Computed values

With rev-vdW-DF2, we obtain for Ca₆SO₂Cl₆ (space group P-31m) (remark: doubtful: it includes the strain energy of another functional's geometry) an enthalpy of formation of -2.6 eV atom⁻¹.

In experiments on Ti2AlN (P63/mmc), a = 2.989, c = 13.614 Å (211 MAX phase). With r2SCAN meta-GGA, we obtain for Ti₂AlN (space group P6₃/mmc) a lattice parameter a of 2.977 Å and a c of 13.62 Å.

Calculations on Pd₂SbTe₃ (space group P-3) with GGA-PBEsol yield a density of states within about 0.4 eV of the Fermi energy of 0.456 states/eV per atom.

With HSE12s, we obtain for the Pt₆Ni₅P (001) surface (space group Immm) (d_slab = 11.5 Å) a density of states within about 0.2 eV of the Fermi energy of 0.301 states/eV per atom, a DOS spin polarization near E_F of -11.92 % and a largest atomic spin magnetic moment of 1.683 μ_B.

Calculations on MgGa₂Se₂Te₂ (space group C2) with GGA-PBEsol yield an electron effective mass of 0.16 m₀.

Calculations on the TaNbCo₂ (010) surface (space group P2₁/m) (d_slab = 7.8 Å) with GGA-PBEsol yield a γ_surf of 2.8 J m⁻².

Calculations on a 2D slab of 2H-VS₂ (thickness of 2 layers) with r2SCAN+rVV10 yield a density of states within about 0.2 eV of the Fermi energy of 0.153 states/eV per atom, a DOS spin polarization near E_F of -67.88 % and a largest atomic spin magnetic moment of 1.016 μ_B.

Calculations on SrAgSBr (space group P4/nmm) with PET-OMAD-S (machine-learned potential) yield a cell volume per atom of 24 Å³/atom.

With HSEsol+SOC, we obtain for Cu on the Pt site (Cu_{Pt}) (site 1 of 4) in RuRh₄Pt₇ (space group P-3m1) (14.3% Cu doping) a density of states within about 0.4 eV of the Fermi energy of 1.001 states/eV per atom.

Calculations on Se on the O site (Se_{O}) (4-fold site) in orthorhombic MgSiO₃ perovskite (sublattice concentration 1/24) with HSE06 hybrid DFT yield a ΔE_sub of 8.6 eV.

With r2SCAN meta-GGA, we obtain for MgScNi (space group P-62m) an enthalpy of formation of -0.2 eV atom⁻¹.

With r2SCAN+rVV10, we obtain for Rh on the Ag site (Rh_{Ag}) in delafossite AgInO₂ (space group R-3m) (sublattice concentration 1/7) a ΔE_sub of 1.5 eV.

With PET-MAD-S 1.6 (machine-learned potential), we obtain for a neutral Ga antisite on the Si site (Ga_{Si}) in Pt₂GaSi (space group P2₁/m) (32 atoms per supercell, pure elements as reference) a defect formation energy of 0.0 eV.

With HSE06+D3(BJ), we obtain for a neutral vacancy on the Ga sublattice (V_{Ga}) (site 3 of 3) in InGa₃Al₄Se₈ (space group P3m1) (48 atoms per supercell, pure elements as reference) (remark: doubtful: it includes the strain energy of another functional's geometry) a defect formation energy of 2.4 eV.

Calculations on the (11-20) surface of TaFeB4 (space group P6/mmm) (9.3 Å film) with r2SCAN meta-GGA (remark: doubtful: the cells may be in different spin or electronic states, so their differences needn't come from the stated change) yield a density of states within about 0.2 eV of the Fermi energy of 0.463 states/eV per atom.

With r2SCAN+D3(BJ), we obtain for Ag on the Ti site (Ag_{Ti}) in 1T-TiS₂ (sublattice concentration 1/9) a lattice parameter a of 3.415 Å, a c of 5.690 Å, a doped-site bond distance d_avg, averaged over the 6 nearest neighbours of 2.513 Å and a ΔV_atom/V_atom of 0.532 %.

With DFT-LDA, we obtain for HfSnS₂Te₂ (space group P2/m) a calculated E_gap of 0.0 eV.

With r2SCAN meta-GGA, we obtain for the HfRhAl (010) surface (space group Pnma) (d_slab = 8.5 Å) a γ_surf of 2.0 J m⁻².

With r2SCAN meta-GGA, we obtain for the GeTe₂ (001) surface (space group C2/c) (d_slab = 14.4 Å) a calculated minimum vertical band gap of 0.775 eV.

With DFT-LDA, we obtain for Y₂Sc₃ (space group I4/mmm) a density of states within about 0.4 eV of the Fermi energy of 1.718 states/eV per atom.

Calculations on the La₂Pd₆Sn (10-10) surface (space group P-3m1) (d_slab = 9.9 Å) with GGA-PBEsol yield a γ_surf of 1.4 J m⁻².

Calculations on Si7C2Ge5 (space group C2) with SCAN+rVV10 yield a calculated largest energy gap near the Fermi level of 0.670 eV and a calculated highest occupied to lowest unoccupied eigenvalue gap of 0.670 eV.

With HSE06 hybrid DFT, we obtain for CsKAc₂Cl₈ (space group Imma) an enthalpy of formation of -2.4 eV atom⁻¹.

With SevenNet-0 (machine-learned potential), we obtain for Ba₂LaO₃ (space group Immm) a shear modulus (VRH average) of 25.89 GPa, an E_Hill of 68.41 GPa, a ν (Hill average) of 0.321, an aggregate compressional wave velocity V_P of 3.972 km/s, a transverse wave speed c_T in a polycrystalline solid of 2.038 km/s and a θ_D^el of 248.3 K.